DFT results

mTASK predicts that ReTa3S6Se2 [#44] has a density of states within about 0.4 eV of the Fermi level of 0.308 states/eV per atom.
mBEEF predicts that Bi4Pt4Zr2Hf [#121] ([100], [001] shear strain component = +2.25%) has a computed smallest direct gap of 0.560 eV.